{"compound": "InTh3N5", "space_group": "P4/ncc", "method": "r2SCANh", "electronic dielectric constant": 7.45, "lowest Γ-point optical vibrational wavenumber [1/cm]": -53, "frequency of the highest optical mode at the Γ point (LO–TO splitting included) [1/cm]": 722}
{"compound": "BaTiO(BO3)F", "space_group": "P63", "method": "DFT (r2SCAN)", "electronic dielectric constant": 3.39, "lowest Γ-point optical vibrational wavenumber [1/cm]": 75, "frequency of the highest optical mode at the Γ point (LO–TO splitting included) [1/cm]": 1347, "frequency of the softest polar mode [1/cm]": 107, "birefringence Δn at zero frequency": 0.52}
{"compound": "aluminium perrhenate", "space_group": "R3m", "method": "r2SCANh", "electronic dielectric constant": 2.56, "lowest Γ-point optical vibrational wavenumber [1/cm]": -26, "frequency of the highest optical mode at the Γ point (LO–TO splitting included) [1/cm]": 1067}
{"compound": "BaTaNbO6", "space_group": "P-3", "method": "r2SCANh", "electronic dielectric constant": 3.66, "lowest Γ-point optical vibrational wavenumber [1/cm]": 33, "frequency of the highest optical mode at the Γ point (LO–TO splitting included) [1/cm]": 809}
{"compound": "Sc6IrO12", "space_group": "R-3", "method": "HSE06, on the structure from r2SCAN", "electronic dielectric constant": 5.24}
{"compound": "Mn3TiO8", "space_group": "Pm", "method": "HSE06, on the structure from r2SCAN+U", "electronic dielectric constant": 6.61}
{"compound": "LaAlN2", "space_group": "I-42d", "method": "hybrid DFT (HSE06)", "electronic dielectric constant": 6.34, "lowest Γ-point optical vibrational wavenumber [1/cm]": 141, "frequency of the highest optical mode at the Γ point (LO–TO splitting included) [1/cm]": 775}
{"compound": "hexagonal Gd2O3", "space_group": "P-3m1", "method": "HSE06, on the structure from r2SCAN", "electronic dielectric constant": 4.14, "experiment": "Gd2O3 (phase not stated): electronic permittivity = 4.4 (from n squared)"}
{"compound": "Si6AsH3", "space_group": "Cmc21", "method": "HSEsol", "electronic dielectric constant": 8.79, "lowest Γ-point optical vibrational wavenumber [1/cm]": 67, "frequency of the highest optical mode at the Γ point (LO–TO splitting included) [1/cm]": 2271}
{"compound": "K2Cr3Hf4Si3O24", "space_group": "C2", "method": "DFT (r2SCAN)", "electronic dielectric constant": 3.38, "wavenumber of the softest optical phonon [1/cm]": 21, "frequency of the highest optical mode at the Γ point (LO–TO splitting included) [1/cm]": 1094, "maximum principal-axis Born charge Z* for Hf [e]": 6.57, "largest principal refractive index": 1.85}
{"compound": "TiV2O7", "space_group": "Pa-3", "method": "r2SCAN+U", "electronic dielectric constant": 4.72, "wavenumber of the softest optical phonon [1/cm]": 67, "frequency of the highest optical mode at the Γ point (LO–TO splitting included) [1/cm]": 1051, "largest principal refractive index": 2.17, "maximum principal-axis Born charge Z* for Ti [e]": 8.71}
{"compound": "magnesium wolframate", "space_group": "C2/m", "method": "r2SCAN+U", "electronic dielectric constant": 3.05, "lowest Γ-point optical vibrational wavenumber [1/cm]": 32, "frequency of the highest optical mode at the Γ point (LO–TO splitting included) [1/cm]": 1032, "frequency of the softest polar mode [1/cm]": 220, "birefringence Δn at zero frequency": 0.07}